DFT results

According to r2SCAN ΔSCF on r2SCAN+rVV10 geometries, a Cl atom (bonded to B; accepting an H bond from O; one of 2 alike) of intact adsorbed BCl3 on hydroxylated monoclinic HfO2(001) surface (7.6 bridging OH/nm²) (areal coverage of 0.95 per square nanometer) (remark: its lab check passed, but had no case like this) has a core-level Cl 2p3/2 binding energy (from the vacuum level of the adsorbate-free surface, calibrated to one measured line) of 204.29 eV.
According to RPBE ΔSCF on r2SCAN+rVV10 geometries, a Cl atom (bonded to Ga) of intact adsorbed GaCl3 on clean (010) face of orthorhombic NiSi (Pnma, shortest axis b) (areal coverage of 0.89 per square nanometer) (remark: its lab check passed, but had no case like this; the thin slab distorts; the surface is metastable, as it has a lower form; partly dissociated, with a bond stretched by over 18%; at best metastable, as a reacted form is lower; a charge-transfer final state, so the main line may lie higher) has a core-level Cl 2p3/2 binding energy (from the Fermi level, calibrated to one measured line) of 198.54 eV.
According to HSE06 ΔSCF on r2SCAN+rVV10 geometries, a Cl atom (bonded to B, and to Al of the surface; one of 2 alike) of intact adsorbed BCl3 on clean amorphous Al2O3 surface (areal coverage of 0.90 per square nanometer) (remark: its lab check passed, but had no case like this; one small patch, and a learned potential made the glass; at best metastable, as a reacted form is lower; a bond of the surface opens) has a core-level Cl 2p3/2 binding energy (from the vacuum level of the adsorbate-free surface, calibrated to one measured line) of 205.54 eV.
According to HSE06 ΔSCF on r2SCAN+rVV10 geometries, a Cl atom (in Cl3Hf; bonded to Hf; one of 2 alike) of reacted HfCl4 (split into Cl3Hf (on F and Ga) and Cl (on Ga)) on fluorinated β-phase Ga2O3(010) with terminal and bridging F densities of 2.9 and 8.7 per nm² (areal coverage of 0.73 per square nanometer) (remark: its lab check passed, but had no case like this; the surface is metastable, as it has a lower form; other products may be lower) has a core-level Cl 2p3/2 binding energy (from the vacuum level of the adsorbate-free surface, calibrated to one measured line) of 205.14 eV.
At the r2SCAN ΔSCF on r2SCAN+rVV10 geometries level, a Cl atom (bonded to Mo, and to Ta of the surface; Cl-Mo 2.52 Å, Cl-surface Ta 2.46 Å; one of 2 alike) of intact adsorbed MoCl5 on clean (100) facet of the cubic polymorph of TaN (distorted structure) (areal coverage of 0.65 per square nanometer) (remark: its lab check passed, but had no case like this; the thin slab distorts; the surface is metastable, as it has a lower form; may be in another magnetic state; the slab is probably too thin, so it may be 0.4 eV off) shows a core-level Cl 2p3/2 binding energy (from the Fermi level, calibrated to one measured line) of 198.99 eV.
According to PBEsol ΔSCF on r2SCAN+rVV10 geometries, a Cl atom (in Cl3Ti; bonded to Ti; one of 3 alike) of the adsorbed product of the step TiCl4 → TiCl3* + Cl* on clean Au(111) (areal coverage of 0.86 per square nanometer) (remark: its lab check passed, but had no case like this; the real surface's full reconstruction is left out; the product may have lower forms) has a core-level Cl 2p3/2 binding energy (from the Fermi level, calibrated to one measured line) of 198.23 eV.
At the RPBE ΔSCF on r2SCAN+rVV10 geometries level, a Cl atom (bonded to Mo) of intact adsorbed MoOCl4 on bare Co(0001) (coverage 1.19 per nm²) (remark: its lab check passed, but had no case like this; at best metastable, as a reacted form is lower; a charge-transfer final state, so the main line may lie higher) shows a core-level Cl 2p3/2 binding energy (from the Fermi level, calibrated to one measured line) of 197.74 eV.
At the r2SCAN ΔSCF on r2SCAN+rVV10 geometries level, a Cl atom (in BCl2; bonded to B, and to 3 Ta of the surface) of the adsorbed product of the step BCl3 → BCl2* + Cl* on clean Ta(110) (areal coverage of 0.81 per square nanometer) (remark: its lab check passed, but had no case like this; the product may have lower forms) shows a core-level Cl 2p3/2 binding energy (from the Fermi level, calibrated to one measured line) of 200.19 eV.
At the PBEsol ΔSCF on r2SCAN+rVV10 geometries level, a Cl atom (in Cl2Zr; bonded to Zr) of the adsorbed product of the step O-H* + O-ZrCl3* → (O)2ZrCl2* + HCl (earlier: ZrCl4 binds at O-H and loses Cl as HCl) on amorphous InGaZnO4 surface with OH at an areal density of 6.9 nm⁻² (areal coverage of 0.86 per square nanometer) (remark: its lab check passed, but had no case like this; one small patch, and a learned potential made the glass; the surface is metastable, as it has a lower form; the product may have lower forms) shows a core-level Cl 2p3/2 binding energy (from the vacuum level of the adsorbate-free surface, calibrated to one measured line) of 202.69 eV.
According to PBEsol ΔSCF on r2SCAN+rVV10 geometries, a Cl atom (in Cl2HSi; bonded to Si; one of 2 alike) of reacted SiHCl3 (split into Cl2HSi (on P) and Cl (on In)) on clean (110) surface of InP (areal coverage of 0.68 per square nanometer) (remark: its lab check passed, but had no case like this; other products may be lower) has a core-level Cl 2p3/2 binding energy (from the vacuum level of the adsorbate-free surface, calibrated to one measured line) of 204.94 eV.
According to PBEsol ΔSCF on r2SCAN+rVV10 geometries, a Cl atom (bonded to 3 Ti of the surface; one of 2 alike) of reacted HfCl4 (split into Cl2Hf (on Ti) and 2 × Cl (on Ti)) on clean Ti(0001) (areal coverage of 0.84 per square nanometer) (remark: its lab check passed, but had no case like this; other products may be lower) has a core-level Cl 2p3/2 binding energy (from the Fermi level, calibrated to one measured line) of 199.62 eV.
At the PBEsol ΔSCF on r2SCAN+rVV10 geometries level, a Cl atom (bonded to W) of intact adsorbed WOCl4 on CoSi2(111) (bare, Si-Co-Si termination) (areal coverage of 0.91 per square nanometer) (remark: its lab check passed, but had no case like this; partly dissociated, with a bond stretched by over 18%; at best metastable, as a reacted form is lower; a charge-transfer final state, so the main line may lie higher) shows a core-level Cl 2p3/2 binding energy (from the Fermi level, calibrated to one measured line) of 198.15 eV.
According to HSE06 ΔSCF on r2SCAN+rVV10 geometries, a Cl atom (bonded to 2 F, and to O of the surface) of intact adsorbed ClF3 on hydroxylated anatase TiO2(001), with 4.7 terminal OH per nm² (coverage 0.78 per nm²) (remark: its lab check passed, but had no case like this; the real surface's full reconstruction is left out; partly dissociated, with a bond stretched by over 18%; less sure, as electrons probably drifted into a level that the hole pulls down; functionals disagree widely) has a core-level Cl 2p3/2 binding energy (from the vacuum level of the adsorbate-free surface, calibrated to one measured line) of 209.73 eV.
At the PBEsol ΔSCF on r2SCAN+rVV10 geometries level, a Cl atom (bonded to Zr of the surface) of intact adsorbed Si2Cl6 on hydroxylated monoclinic ZrO2(-111) surface (4.5 bridging OH/nm²) (areal coverage of 0.75 per square nanometer) (remark: its lab check passed, but had no case like this; partly dissociated, with a bond stretched by over 18%; a bond of the surface opens) shows a core-level Cl 2p3/2 binding energy (from the vacuum level of the adsorbate-free surface, calibrated to one measured line) of 203.17 eV.
According to r2SCAN ΔSCF on r2SCAN+rVV10 geometries, a Cl atom (in Cl2MoO2; bonded to Mo; one of 2 alike) of reacted MoO2Cl2 (split into Cl2MoO (on O) and O (on Si)) on Si(111), with one OH on each top Si atom (coverage 0.87 per nm²) (remark: its lab check passed, but had no case like this; an idealized termination; other products may be lower) has a core-level Cl 2p3/2 binding energy (from the vacuum level of the adsorbate-free surface, calibrated to one measured line) of 202.21 eV.